DFT results

Formula	Symmetry	Method	Result
Br8Na2PuU	P2/m	r²SCAN+U	modulus of the U atomic spin moment with SO coupling 2.64 μ_B; modulus of the Pu atomic spin moment with SO coupling 4.64 μ_B; total spin magnetization with SOC 7.75 μB per formula unit
CaO6PtRh	P-31c	r2SCAN meta-GGA	average Bader volume of Ca 12.2 Å^3; average Bader volume of Pt 12.0 Å^3; average Bader volume of Rh 10.2 Å^3; average Bader volume of O 13.4 Å^3